First-principles data

Si(100)-(2×1), with one NH2 and one H on each dimer, and every NH2 on the same side of the row, reaction Si-H* + RuCp2 → Si-Ru(C5H5)* + CpH (RuCp2 = bis(cyclopentadienyl)ruthenium), 1.18 nm² cell, gas at 10 Pa / transition-state theory on rev-vdW-DF2//r²SCAN+rVV10 (remark: this method missed its lab check on sticking probabilities) / log10 of the forward rate constant from the adsorbed state (s⁻¹) at 250 °C: -6.9
bare W(110), reaction TaCl5 → TaCl4* + Cl* at a full inhibitor layer of aniline (bound by aniline → C6H6N* + ½ H2; 2.7 per nm²), 1.48 nm² cell, gas at 10 Pa / transition-state theory on optB88-vdW//r²SCAN+rVV10 (remark: not checked against measurements; an unconfirmed saddle; with estimated vibrations) / log10 of the forward rate constant from the adsorbed state (s⁻¹) at 400 °C: 11.7
amorphous Al2O3 with 7.2×10¹⁴ OH/cm², reaction [C6H5N]H* + InCp → [C6H5N]In* + CpH (InCp = (cyclopentadienyl)indium) at a full inhibitor layer of aniline (bound by aniline + OH* → C6H6N* + H2O; 4.5 per nm²), at a gas pressure of 10 Pa, in a 1.11 nm² simulation cell / transition-state theory on ωB97M-V//r²SCAN+rVV10 (remark: not checked against measurements; from a constrained structure, not a true saddle; one patch of a glass that a learned potential made; the slab has a lower form; with estimated vibrations) / log10 of the forward rate constant from the adsorbed state (s⁻¹) at 250 °C: -23.3
Mo(110), with half a layer of O in threefold hollows (2×1), reaction Ru(tmm)(CO)3 → RuC6H6O2* + CO* (Ru(tmm)(CO)3 = tricarbonyl(trimethylenemethane)ruthenium), 1.12 nm² cell, gas at 10 Pa / transition-state theory on rev-vdW-DF2//r²SCAN+rVV10 (remark: this method missed its lab check on sticking probabilities; a lower, reacted state exists; with estimated vibrations) / log10 of the forward rate constant from the adsorbed state (s⁻¹) at 250 °C: 9.0
bare Co(0001), reaction [C4H10O3P]* + Ru(tmm)(CO)3 → [C4H10O3P]Ru(tmm)(CO)2* + CO (Ru(tmm)(CO)3 = tricarbonyl(trimethylenemethane)ruthenium) at a full inhibitor layer of butylphosphonic acid (bound by BuPO3H2 → PC4H10O3* + ½ H2; 5.4 per nm²), 1.47 nm² cell, gas at 10 Pa / transition-state theory on optB88-vdW//r²SCAN+rVV10 (remark: not checked against measurements; a structure isn't fully relaxed; from a constrained structure, not a true saddle; with estimated vibrations) / log10 of the forward rate constant from the adsorbed state (s⁻¹) at 250 °C: -51.5
hydroxylated (0001) surface of hexagonal La2O3 with 10.0 OH groups per nm², reaction O-H* + MoO2Cl2 → O-MoOCl2(OH)*, at a gas pressure of 10 Pa, in a 1.20 nm² simulation cell / transition-state theory on rev-vdW-DF2//r²SCAN+rVV10 (remark: this method missed its lab check on sticking probabilities; a higher saddle may lie on the way; includes a surface proton's move; other bonds change too; the saddle may be that of another motion; the slab has a lower form; the surface has many forms, and lower ones may exist; with estimated vibrations) / log10 of the forward rate constant from the adsorbed state (s⁻¹) at 250 °C: 4.4
bare (0001) face of ruthenium, reaction RuCp2 → C10H9Ru* + H* (by C-H scission; RuCp2 = bis(cyclopentadienyl)ruthenium) at a full inhibitor layer of bis(dimethylamino)dimethylsilane (bound by SiMe2(NMe2)2 → SiC6H17N2* + ½ H2; 1.9 per nm²), less one molecule per cell,, at a gas pressure of 10 Pa, in a 1.57 nm² simulation cell / transition-state theory on optB88-vdW//r²SCAN+rVV10 (remark: not checked against measurements; from a constrained structure, not a true saddle; the top may be a constrained point on the way into the layer; with estimated vibrations) / log10 of the forward rate constant from the adsorbed state (s⁻¹) at 250 °C: 7.9 / log10 of the reverse rate constant in s⁻¹ at 250 °C: 4.2
amorphous SiO2 with 4.1 OH per nm², reaction O-[C10H23Si]* + Hf(NMe2)4 → O-Hf(NMe2)3* + [C10H23Si]NMe2 (Hf(NMe2)4 = tetrakis(dimethylamido)hafnium) at a full inhibitor layer of (dimethylamino)dimethyl(octyl)silane (bound by SiMe2(nOct)(NMe2) + H* → SiC10H23* + C2H7N; 2.8 per nm²), less one molecule per cell,, 1.45 nm² cell, gas at 10 Pa / transition-state theory on optB88-vdW//r²SCAN+rVV10 (remark: not checked against measurements; a higher saddle may lie on the way; an unconfirmed saddle; one patch of a glass that a learned potential made; the reference layer relaxed to a lower form; the slab has a lower form; with estimated vibrations) / log10 of the forward rate constant from the adsorbed state (s⁻¹) at 250 °C: -15.8
bare (111) face of copper, reaction [CH3O3S]* + Ru(tmm)(CO)3 → [CH3O3S]Ru(tmm)(CO)2* + CO (Ru(tmm)(CO)3 = tricarbonyl(trimethylenemethane)ruthenium) at a full inhibitor layer of methanesulfonic acid (bound by MeSO3H → CH3SO3* + ½ H2; 5.4 per nm²), less one molecule per cell,, at a gas pressure of 10 Pa, in a 1.48 nm² simulation cell / transition-state theory on optB88-vdW//r²SCAN+rVV10 (remark: not checked against measurements; the reference layer relaxed to a lower form; with estimated vibrations) / log10 of the forward rate constant from the adsorbed state (s⁻¹) at 250 °C: -3.8 / kB T² d ln k_des/dT for the gaseous product at 250 °C: 0.35 eV / log10 k_des (k_des in s⁻¹) for the gaseous product at 250 °C: 11.1 / log10 γ (γ = reaction probability per collision) at 250 °C: -15.2
amorphous WO3 surface bearing 4.1 OH groups per square nanometer, a model of the native oxide on W metal, reaction O-H* + Ru(PhEt)(Et-chd) → O-Ru(PhEt)(Et-chd·H)* (Ru(PhEt)(Et-chd) = (1-ethyl-1,4-cyclohexadiene)(ethylbenzene)ruthenium), at a gas pressure of 10 Pa, in a 1.46 nm² simulation cell / transition-state theory on HSE06-D3(BJ)//r²SCAN+rVV10 (remark: r2SCAN+rVV10 missed its lab check on sticking probabilities; a higher saddle may lie on the way; a lower path may exist; an electron probably moves on adsorption; an upper limit; crowded by its periodic images; its electronic state is in doubt; one patch of a glass that a learned potential made; the adsorbed molecule is an ion; with estimated vibrations) / log10 of the forward rate constant from the adsorbed state (s⁻¹) at 250 °C: 0.0
Si0.5Ge0.5(100), with OH on each dimer's Si and H on its Ge, on alternate sides of the row, reaction Ru(tmm)(CO)3 → Ru(tmm)(CO)2* + CO (Ru(tmm)(CO)3 = tricarbonyl(trimethylenemethane)ruthenium) at a full inhibitor layer of (dimethylamino)trimethylsilane (bound by SiMe3(NMe2) + H* → SiC3H9* + C2H7N; 3.3 per nm²), 1.22 nm² cell, gas at 10 Pa / transition-state theory on rev-vdW-DF2//r²SCAN+rVV10 (remark: not checked against measurements; from a constrained structure, not a true saddle; one random arrangement of the alloy; with estimated vibrations) / log10 of the forward rate constant from the adsorbed state (s⁻¹) at 250 °C: -48.3
OH-terminated wz-CoO(0001), 5.7 bridge-bonded OH per nm², a model for cobalt's native oxide, reaction O-H* + Ru(tmm)(CO)3 → O-Ru(CO)3(tmm·H)* (Ru(tmm)(CO)3 = tricarbonyl(trimethylenemethane)ruthenium) at a full inhibitor layer of ethanol (bound by EtOH + OH* → C2H5O* + H2O; 5.7 per nm²), less one molecule per cell,, at a gas pressure of 10 Pa, in a 1.40 nm² simulation cell / transition-state theory on rev-vdW-DF2//r²SCAN+rVV10 (remark: not checked against measurements; a higher saddle may lie on the way; from a constrained structure, not a true saddle; the constraint may raise the top; this method nearly closes the oxide's gap; with estimated vibrations) / log10 of the forward rate constant from the adsorbed state (s⁻¹) at 250 °C: -12.4
O-Co(C5H5)*-modified a-HfO2 (6.7 OH per square nanometre), the chemisorbed product of O-H* + CoCp2 → O-Co(C5H5)* + CpH, reaction Co(C5H5)* + H2 → CoH(C5H5)* + H* (with that H on an atom that held the fragment), at a gas pressure of 10 Pa, in a 1.19 nm² simulation cell / transition-state theory on optB88-vdW//r²SCAN+rVV10 (remark: not checked against measurements; one patch of a glass that a learned potential made; the precursor's own reaction is doubtful; the reference surface relaxed to a lower form; with estimated vibrations) / log10 of the forward rate constant from the adsorbed state (s⁻¹) at 250 °C: 2.6
Ge(100)-2×1:H, with a single H on every dimer atom, reaction Ge-H* + MoCl5 → Ge-Cl* + MoHCl4, at a gas pressure of 10 Pa, in a 1.28 nm² simulation cell / transition-state theory on optB88-vdW//r²SCAN+rVV10 (remark: r2SCAN+rVV10 missed its lab check on sticking probabilities; a lower path may exist; an electron probably moves on adsorption; with estimated vibrations) / log10 of the forward rate constant from the adsorbed state (s⁻¹) at 250 °C: 5.9
bare TiN(100), reaction AlHMe2 → C2H6Al* + H* (by C-H scission, on the surface's metal atoms; AlHMe2 = hydridodimethylaluminium) at a full inhibitor layer of aniline (bound by aniline → C6H6N* + ½ H2; 4.5 per nm²), less one molecule per cell,, 1.78 nm² cell, gas at 10 Pa / transition-state theory on optB88-vdW//r²SCAN+rVV10 (remark: not checked against measurements; with estimated vibrations) / log10 of the forward rate constant from the adsorbed state (s⁻¹) at 250 °C: -9.0
amorphous MoO3 with 4.1 OH per nm² (a model of molybdenum's native oxide), carrying the product of O-H* + MoO2(acac)2 → O-MoO2(acac)* + Hacac, reaction MoO2(acac)* + H2 → MoHO(OH)(acac)*, 1.46 nm² cell, gas at 10 Pa / transition-state theory on ωB97M-V//r²SCAN+rVV10 (remark: not checked against measurements; a structure isn't fully relaxed; one patch of a glass that a learned potential made; the precursor's own reaction is doubtful; with estimated vibrations) / log10 of the forward rate constant from the adsorbed state (s⁻¹) at 250 °C: -7.6